methylated amorphous SiO2 with 2.8 Si-CH3/nm² and 1.4 OH/nm² (model of SiOCH), (benzene)(1,3-cyclohexadiene)ruthenium adsorbed, 1.45 nm² of surface per supercell | rev-vdW-DF2//r2SCAN+rVV10 (remark: not checked against measurements; one patch of a glass that a learned potential made; the slab may have a lower form) | molecular adsorption energy (negative if bound): -0.69 eV